compound	space group	system	functional	remark	substitution energy [eV]
ordered Mg0.625Zn0.375	#193	substitutional nickel on the zinc site, 1/12 substitution	GGA-PBEsol	-	-0.09
Ca2Bi2Se5	#164	substitutional cadmium on the bismuth site, 1/8 substitution	OFR2	doubtful: it includes the strain energy of another functional's geometry	0.67
Ba2CuZn	#194	substitutional iron on the copper site, 1/8 substitution	LDA	doubtful: it includes the strain energy of another functional's geometry	1.49
InAsO4 (indium arsenate)	#63	substitutional lead on the indium site, 1/8 substitution	vdW-DF-C09	doubtful: it includes the strain energy of another functional's geometry	2.23
Ti3Ga2N	#213	substitutional carbon on the nitrogen site, 1/4 substitution	LDA	doubtful: it includes the strain energy of another functional's geometry	2.87
Zn2OSe	I-42d	S substituting for Se, 1 in 8	MS1	doubtful: it includes the strain energy of another functional's geometry	-0.32
Mn4As6S3	R3m	P substituting for As (site 2 of 4), 1 in 12	GGA-PBEsol	-	-0.41
ScTiAl6	#123	substitutional silicon on the aluminum site (next to 8 Al, 2 Sc and 2 Ti), 1/24 substitution	LDA	doubtful: it includes the strain energy of another functional's geometry	0.32
cubic BaNbO3	-	substitutional cesium on the barium site, 1/8 substitution	SevenNet-0 (machine-learned potential)	-	2.14
ordered W0.75Mo0.25	#12	substitutional lead on the molybdenum site, 1/8 substitution	vdW-DF3-opt2	doubtful: it includes the strain energy of another functional's geometry	2.84
SrCa3Mg	#221	substitutional lithium on the magnesium site, 1/6 substitution	r²SCAN	-	0.24
rocksalt zirconium carbide	#225	substitutional rhodium on the zirconium site, 1/16 substitution	r²SCAN	-	4.66
Sc4In3N7	#146	substitutional oxygen on the nitrogen site (site 2 of 3), 1/14 substitution	r²SCAN	-	-1.95
TaNiSi	#166	substitutional germanium on the silicon site, 1/8 substitution	PET-OMat-S (machine-learned potential)	-	0.41
Y3AuZn2	P-3m1	Cd substituting for Au, 1 in 6	r2SCAN+rVV10	-	1.10
Hf6Zr2CN7	#47	substitutional phosphorus on the nitrogen site (site 5 of 5), 1/14 substitution	optB88-vdW	doubtful: it includes the strain energy of another functional's geometry	3.61